| Formula | Space group | Case | Functional | Result |
|---|---|---|---|---|
| Ge2As2Se5 | P-3m1 | - | r²SCAN+D4 | formation energy per atom -0.12 eV atom⁻¹ |
| Sn2Ir2LuLi | P63/mmc | - | DFT-PBEsol | formation energy per atom -0.57 eV atom⁻¹ |
| CsTlNi2Mo3O12 | P213 | - | r²SCAN+U | shear modulus G 26 GPa; Young's modulus 65 GPa |
| Al5CuRe8 | P4/nmm | - | DFT (r2SCAN) | formation energy per atom -0.30 eV atom⁻¹ |
| Cu4AlSi | C2/m | - | DFT (r2SCAN) | r2SCAN resistivity of a square wire of width 8 nm at 300 K, including any spin-orbit correction 17.5 micro-ohm cm; Drude relaxation time at 300 K (r2SCAN, with any spin-orbit correction) 12.6 fs; phonon-limited resistivity at 77 K from the Ziman formula (r2SCAN, including any spin-orbit correction) 1.02 micro-ohm cm; r2SCAN plasma energy including any spin-orbit correction 7.04 eV; temperature coefficient of the phonon-limited resistivity at 300 K (r2SCAN, with any spin-orbit correction) 0.380 % per K; ratio of the resistivity along the least conductive direction to that along the most conductive 1.54 |
| V3BC2 | Cmcm | spin-orbit: if heavy | anisotropic Eliashberg theory in r²SCAN | anisotropic Eliashberg T_c (r2SCAN, with any spin-orbit correction) 4.4 K |
| SrLaRu2O6 | Pmn21 | (210) surface | DFT (r2SCAN) | surface formation energy 1.48 J/m² |
| TiRb2As2 | Ibam | - | hybrid DFT (HSE06) | calculated direct gap E_g^dir 0.92 eV |